{"compound": "ZnSiS3", "space_group": "R3c, rhombohedral", "system": "+2% uniaxial strain along [0001], other dimensions held", "method": "PBE", "energy difference ΔE with respect to the unstrained lattice [meV atom⁻¹]": 2.314, "uniaxial stress (tension positive) [GPa]": 2.357}
{"compound": "YAgCs2Cl6", "space_group": "P4/mmm, tetragonal", "method": "PBEsol", "mass per unit volume [g/cc]": 3.638, "mean nearest-neighbour distance [Å]": 2.767, "lattice parameter a [Å]": 5.254, "c lattice constant [Å]": 11.17, "average distance from the Y site to its 6 nearest neighbors [Å]": 2.603}
{"compound": "Ga2SeS", "space_group": "P-6m2, hexagonal", "system": "-1% biaxial strain in the (0001) plane", "method": "PBE+D3(BJ)", "out-of-plane strain ε_⊥ for the (0001) orientation [%]": 0.578}
{"compound": "V3FeSi4", "space_group": "R3", "method": "PBEsol", "mass per unit volume [g/cc]": 5.385, "mean nearest-neighbour distance [Å]": 2.348, "lattice parameter a [Å]": 6.561, "c lattice constant [Å]": 7.966, "average distance from the V site to its 13 nearest neighbors [Å]": 2.647}
{"compound": "HfSnSe2Te2", "system": "sheet, +1% biaxial strain in its plane", "method": "PBE", "calculated bandgap [eV]": 0.00}
{"compound": "B4N3P", "space_group": "P-43m, cubic", "method": "r2SCAN", "wavenumber of the lowest-lying optical phonon at the Brillouin zone centre (negative if imaginary) [cm^-1]": 499.6}
{"compound": "NiAg11Sn3Sb", "space_group": "Pm", "method": "MACE-MPA-0 (machine-learned potential)", "wavenumber of the lowest-lying optical phonon at the Brillouin zone centre (negative if imaginary) [cm^-1]": 33.09}
{"compound": "Zr4Se3Te5", "space_group": "Pm", "system": "on the lattice of Mo4Se3Te5", "method": "rev-vdW-DF2", "mean nearest-neighbour distance [Å]": 2.730, "average distance from the Zr site to its 6 nearest neighbors [Å]": 2.797}
{"compound": "TaWSi4", "space_group": "C2/m", "system": "+2.4% biaxial strain in the (010) plane", "method": "CHGNet 0.3.0 (machine-learned potential)", "V/N [Å³/atom]": 14.3}
{"compound": "AlGaN2", "space_group": "P4/mmm, tetragonal", "system": "-0.8% biaxial strain in the (001) plane", "method": "PBEsol", "V/N [Å³/atom]": 8.8}
{"compound": "Ge2Sb2S5", "space_group": "P-3m1, trigonal", "method": "rev-vdW-DF2", "harmonic average of the effective mass of holes over crystal directions [m₀]": 0.356}
{"compound": "Ti7C3N4", "space_group": "R3m, rhombohedral", "system": "-1.5% biaxial strain in the (11-20) plane", "method": "r2SCAN", "density of states within about 0.4 eV of the Fermi energy [states/eV per atom]": 0.301, "energy difference ΔE with respect to the unstrained lattice [meV atom⁻¹]": 8.539, "half-trace of the in-plane stress tensor (compression negative) [GPa]": -9.659}
{"compound": "CdHgTe2", "space_group": "P4/mmm", "method": "LAK", "density of states within about 0.2 eV of the Fermi energy [states/eV per atom]": 0.470, "average Fermi velocity [10⁵ m/s]": 5.744}
{"compound": "MoW2Si6", "space_group": "C222, orthorhombic", "system": "+0.8% uniaxial strain along [100]", "method": "PET-OMAD-S (machine-learned potential)", "energy difference ΔE with respect to the unstrained lattice [meV atom⁻¹]": 0.894, "uniaxial stress (tension positive) [GPa]": 2.687}
{"compound": "In3GaSe3S", "space_group": "P3m1", "method": "r²SCAN+rVV10", "remark": "doubtful: it includes the strain energy of another functional's geometry", "formation enthalpy [eV per atom]": -0.66}
{"compound": "GeSnO2", "space_group": "P4mm, tetragonal", "method": "rev-vdW-DF2", "C33 [GPa]": 40.34, "C44 [GPa]": 26.84, "ν (Hill average)": 0.272}